Within harmonic transition-state theory on rev-vdW-DF2, the reaction CoI* → Co* + I* on Al/Co-terminated CoAl(110) (remark: this method missed its lab check on barriers; the program warned about an electronic state; no saddle, as the path falls straight to the products) is found to have a log10 of the forward rate constant in s⁻¹ at 200 °C of 10.7, a log10 of the forward rate constant in s⁻¹ at 300 °C of 10.9, a log10 of the forward rate constant in s⁻¹ at 400 °C of 11.1 and a log10 of the reverse reaction rate per site in s⁻¹ at unit coverages and 300 °C of 8.8.
Within harmonic transition-state theory on r2SCAN+rVV10//rev-vdW-DF2, the reaction Al(CH3)Cl* → Al(CH3)* + Cl* on Al-terminated γ-TiAl(110) (remark: the same calculation in rev-vdW-DF2 missed its lab check on barriers; the slab's lower magnetic state isn't used) is found to have a log10 of the forward rate constant in s⁻¹ at 200 °C of 10.7, a log10 of the forward rate constant in s⁻¹ at 300 °C of 11.0, a log10 of the forward rate constant in s⁻¹ at 400 °C of 11.3 and a log10 of the reverse reaction rate per site in s⁻¹ at unit coverages and 300 °C of 11.9.
the formation of Al(CH<sub>3</sub>CH(CH<sub>2</sub>)CH<sub>3</sub>)2Cl* and TiCl<sub>3</sub>* from Al(CH<sub>3</sub>CH(CH<sub>2</sub>)CH<sub>3</sub>)2* and TiCl<sub>4</sub>* on the Al termination of Al<sub>3</sub>Ti(110) was studied in harmonic transition-state theory on r2SCAN+rVV10//rev-vdW-DF2 (remark: the same calculation in rev-vdW-DF2 missed its lab check on barriers; further bonds break past the saddle), where its log10 k<sub>fwd</sub> (s⁻¹ per site, unit coverages) at 200 °C equals 5.5, its log10 k<sub>fwd</sub> (s⁻¹ per site, unit coverages) at 300 °C equals 6.7 and its log10 k<sub>fwd</sub> (s⁻¹ per site, unit coverages) at 400 °C equals 7.5.
the reaction Ru(Me-amd)2* + H* → Ru(Me-amd)* + HMe-amd* on Ru(0001) (HMe-amd: N,N'-dimethylacetamidine, Me-amd: N,N'-dimethylacetamidinate) was studied in harmonic transition-state theory on RPBE//rev-vdW-DF2 (remark: the path may rise further; a much lower path may exist; only an estimate, as no saddle converged), where its log10 k<sub>fwd</sub> (s⁻¹ per site, unit coverages) at 200 °C equals 3.7, its log10 k<sub>fwd</sub> (s⁻¹ per site, unit coverages) at 300 °C equals 5.6, its log10 k<sub>fwd</sub> (s⁻¹ per site, unit coverages) at 400 °C equals 7.0 and its log10 of the reverse reaction rate per site in s⁻¹ at unit coverages and 300 °C equals 5.2.